Simulation summary

Q: What does r²SCAN give for TaRu$_7$ (P-6m2)?
A: The α$_V$/3 at 1000 K is 7.3 ×10⁻⁶ K⁻¹ and the α$_V$/3 at 1300 K is 7.4 ×10⁻⁶ K⁻¹.

Q: What does r²SCAN give for ZnS (P3m1)?
A: The α$_V$/3 at 1300 K is 8.6 ×10⁻⁶ K⁻¹.

Q: What does r²SCAN give for Co$_7$NiSi$_{16}$ (Fm-3m)?
A: The α$_V$/3 at 100 K is 2.7 ×10⁻⁶ K⁻¹, the α$_V$/3 at 200 K is 6.6 ×10⁻⁶ K⁻¹, the α$_V$/3 at room temperature is 8.2 ×10⁻⁶ K⁻¹, the α$_V$/3 at 400 K is 8.8 ×10⁻⁶ K⁻¹, the α$_V$/3 at 500 K is 9.2 ×10⁻⁶ K⁻¹ and the α$_V$/3 at 700 K is 9.5 ×10⁻⁶ K⁻¹.

Q: What does r2SCAN+rVV10 give for wurtzite cadmium(II) selenide?
A: The α$_V$/3 at 1300 K is 3.6 ×10⁻⁶ K⁻¹.

In experiments on ZrN (Fm-3m), the linear thermal expansion coefficient is 7.2 10⁻⁶/K (mean).
Task: estimate the r²SCAN result for B1 zirconium(III) nitride.
Answer: α$_V$/3 at 100 K 2.7 ×10⁻⁶ K⁻¹, α$_V$/3 at 200 K 5.4 ×10⁻⁶ K⁻¹, α$_V$/3 at room temperature 6.7 ×10⁻⁶ K⁻¹, α$_V$/3 at 400 K 7.4 ×10⁻⁶ K⁻¹, α$_V$/3 at 500 K 7.7 ×10⁻⁶ K⁻¹ and α$_V$/3 at 700 K 8.1 ×10⁻⁶ K⁻¹

Task: estimate the r²SCAN result for δ-strontium metasilicate.
Answer: α$_V$/3 at 1000 K 9.9 ×10⁻⁶ K⁻¹

Task: estimate the r²SCAN result for LaPt (Cmcm).
Answer: α$_V$/3 at 100 K 10.4 ×10⁻⁶ K⁻¹, α$_V$/3 at 200 K 11.5 ×10⁻⁶ K⁻¹, α$_V$/3 at room temperature 11.8 ×10⁻⁶ K⁻¹, α$_V$/3 at 400 K 11.9 ×10⁻⁶ K⁻¹, α$_V$/3 at 500 K 12.0 ×10⁻⁶ K⁻¹ and α$_V$/3 at 700 K 12.1 ×10⁻⁶ K⁻¹

Q: What does r²SCAN give for Sr2TaN3 (C2/c)?
A: The α$_V$/3 at 1000 K is 11.0 ×10⁻⁶ K⁻¹.

Q: What does r²SCAN give for orthorhombic Y2TiO5 (Pnma)?
A: The α$_V$/3 at 100 K is 2.8 ×10⁻⁶ K⁻¹, the α$_V$/3 at 200 K is 5.9 ×10⁻⁶ K⁻¹, the α$_V$/3 at room temperature is 7.3 ×10⁻⁶ K⁻¹, the α$_V$/3 at 400 K is 8.0 ×10⁻⁶ K⁻¹, the α$_V$/3 at 500 K is 8.4 ×10⁻⁶ K⁻¹ and the α$_V$/3 at 700 K is 8.8 ×10⁻⁶ K⁻¹.

Task: estimate the r²SCAN result for Ca$_4$Bi$_2$O$_9$ (P-3c1).
Answer: α$_V$/3 at 100 K 3.0 ×10⁻⁶ K⁻¹, α$_V$/3 at 200 K 6.7 ×10⁻⁶ K⁻¹, α$_V$/3 at room temperature 8.4 ×10⁻⁶ K⁻¹, α$_V$/3 at 400 K 9.2 ×10⁻⁶ K⁻¹, α$_V$/3 at 500 K 9.6 ×10⁻⁶ K⁻¹ and α$_V$/3 at 700 K 10.1 ×10⁻⁶ K⁻¹

Q: What does r²SCAN give for GaNbO4 (C2/m)?
A: The α$_V$/3 at 1300 K is 5.7 ×10⁻⁶ K⁻¹.

Q: What does r²SCAN give for Si7C (P-43m)?
A: The α$_V$/3 at 1000 K is 5.0 ×10⁻⁶ K⁻¹ and the α$_V$/3 at 1300 K is 5.1 ×10⁻⁶ K⁻¹.

Q: What does r²SCAN give for rock-salt titanium(III) nitride?
A: The α$_V$/3 at 1000 K is 9.3 ×10⁻⁶ K⁻¹ and the α$_V$/3 at 1300 K is 9.5 ×10⁻⁶ K⁻¹.

Task: estimate the r2SCAN+U result for 2H-CuFeO2 (P63/mmc).
Answer: α$_V$/3 at 100 K 1.7 ×10⁻⁶ K⁻¹, α$_V$/3 at 200 K 4.5 ×10⁻⁶ K⁻¹, α$_V$/3 at room temperature 6.1 ×10⁻⁶ K⁻¹, α$_V$/3 at 400 K 6.9 ×10⁻⁶ K⁻¹, α$_V$/3 at 500 K 7.3 ×10⁻⁶ K⁻¹ and α$_V$/3 at 700 K 7.7 ×10⁻⁶ K⁻¹

Q: What does r2SCAN+rVV10 give for ordered ZnTe$_{0.5}$Se$_{0.5}$ (P-4m2)?
A: The α$_V$/3 at 1000 K is 8.6 ×10⁻⁶ K⁻¹ and the α$_V$/3 at 1300 K is 8.6 ×10⁻⁶ K⁻¹.

Task: estimate the r²SCAN result for Mn3Al10 (P63/mmc).
Answer: α$_V$/3 at 1000 K 15.5 ×10⁻⁶ K⁻¹

Task: estimate the r2SCAN+U result for CoNbO$_4$ (C2/m).
Answer: α$_V$/3 at 200 K 1.9 ×10⁻⁶ K⁻¹, α$_V$/3 at room temperature 3.1 ×10⁻⁶ K⁻¹, α$_V$/3 at 400 K 3.8 ×10⁻⁶ K⁻¹, α$_V$/3 at 500 K 4.2 ×10⁻⁶ K⁻¹, α$_V$/3 at 700 K 4.6 ×10⁻⁶ K⁻¹ and α$_V$/3 at 1000 K 4.9 ×10⁻⁶ K⁻¹

Q: What does r²SCAN give for tetragonal barium dioxide?
A: The α$_V$/3 at 100 K is 16.1 ×10⁻⁶ K⁻¹, the α$_V$/3 at 200 K is 22.0 ×10⁻⁶ K⁻¹, the α$_V$/3 at room temperature is 24.0 ×10⁻⁶ K⁻¹, the α$_V$/3 at 400 K is 24.0 ×10⁻⁶ K⁻¹ and the α$_V$/3 at 500 K is 25.0 ×10⁻⁶ K⁻¹.

Q: What does r²SCAN give for antiperovskite Mn$_3$PdN?
A: The α$_V$/3 at 1000 K is 13.5 ×10⁻⁶ K⁻¹ and the α$_V$/3 at 1300 K is 13.5 ×10⁻⁶ K⁻¹.

Experimentally, SiC (phase not stated) has a linear thermal expansion coefficient of 4.7 10⁻⁶/K (293 to 1773 K).
Q: What does r²SCAN give for 8H-SiC (P63mc)?
A: The α$_V$/3 at 100 K is 0.2 ×10⁻⁶ K⁻¹, the α$_V$/3 at 200 K is 1.2 ×10⁻⁶ K⁻¹, the α$_V$/3 at room temperature is 2.4 ×10⁻⁶ K⁻¹, the α$_V$/3 at 400 K is 3.3 ×10⁻⁶ K⁻¹, the α$_V$/3 at 500 K is 3.9 ×10⁻⁶ K⁻¹ and the α$_V$/3 at 700 K is 4.6 ×10⁻⁶ K⁻¹.

Task: estimate the r²SCAN result for Ru3IrO8 (Immm).
Answer: α$_V$/3 at 100 K 1.0 ×10⁻⁶ K⁻¹, α$_V$/3 at 200 K 3.0 ×10⁻⁶ K⁻¹, α$_V$/3 at room temperature 4.5 ×10⁻⁶ K⁻¹, α$_V$/3 at 400 K 5.3 ×10⁻⁶ K⁻¹, α$_V$/3 at 500 K 5.8 ×10⁻⁶ K⁻¹ and α$_V$/3 at 700 K 6.3 ×10⁻⁶ K⁻¹

Task: estimate the r2SCAN+rVV10 result for In4SbAs3 (P-43m).
Answer: α$_V$/3 at 100 K 2.5 ×10⁻⁶ K⁻¹, α$_V$/3 at 200 K 4.6 ×10⁻⁶ K⁻¹, α$_V$/3 at room temperature 5.2 ×10⁻⁶ K⁻¹, α$_V$/3 at 400 K 5.4 ×10⁻⁶ K⁻¹, α$_V$/3 at 500 K 5.5 ×10⁻⁶ K⁻¹ and α$_V$/3 at 700 K 5.6 ×10⁻⁶ K⁻¹

Q: What does r²SCAN give for ordered Sn$_{0.75}$Ge$_{0.25}$ (P-4m2)?
A: The α$_V$/3 at 100 K is 3.9 ×10⁻⁶ K⁻¹, the α$_V$/3 at 200 K is 6.1 ×10⁻⁶ K⁻¹, the α$_V$/3 at room temperature is 6.7 ×10⁻⁶ K⁻¹, the α$_V$/3 at 400 K is 6.9 ×10⁻⁶ K⁻¹, the α$_V$/3 at 500 K is 7.1 ×10⁻⁶ K⁻¹ and the α$_V$/3 at 700 K is 7.2 ×10⁻⁶ K⁻¹.

Task: estimate the r²SCAN result for Heusler Fe$_2$VSi.
Answer: α$_V$/3 at 100 K 3.4 ×10⁻⁶ K⁻¹, α$_V$/3 at 200 K 7.2 ×10⁻⁶ K⁻¹, α$_V$/3 at room temperature 8.5 ×10⁻⁶ K⁻¹, α$_V$/3 at 400 K 9.0 ×10⁻⁶ K⁻¹, α$_V$/3 at 500 K 9.3 ×10⁻⁶ K⁻¹ and α$_V$/3 at 700 K 9.5 ×10⁻⁶ K⁻¹